Simulation summary

Compound; Theory; Remark; Result
dissociation of adsorbed MoO₂Cl₂ into adsorbed MoO₂Cl and Cl on Mo/N-terminated β-Mo₂N(001); rev-vdW-DF2; it probably has a faster way to split; "Mo-Cl distance in the transition state (breaking bond) 3.30 Å; magnitude of the transition state's imaginary frequency (rigid slab) 84 cm-1; net Bader charge on the adsorbate in the transition state -1.65 e; zero-point correction to the forward barrier -0.02 eV"
the reaction MoO2Cl2* + Al* → MoO2Cl* + AlCl* on Mo(321); rev-vdW-DF2; the barrier may be too low, as DFT didn't follow the whole path; "Mo-Cl distance in the transition state (breaking bond) 4.21 Å; Cl-Al distance in the transition state (forming bond) 2.18 Å; magnitude of the transition state's imaginary frequency (rigid slab) 38 cm-1; net Bader charge on the adsorbate in the transition state -1.63 e; zero-point correction to the forward barrier -0.02 eV"